Calculated properties

compound  method  formation energy relative to the atom in crystalline Si and a host with the same charge [eV]  energy change in the hop [eV]  migration barrier [eV]
H diffusion step along Si(0)–Si(II)–O at the model A (001) Si–SiO$_2$ interface strained by +1.0% (entry 30, 2.39 Å Si–Si bond, 141° Si–O–Si angle, total charge +1)  HSE06 hybrid DFT  -1.53  0.130  1.73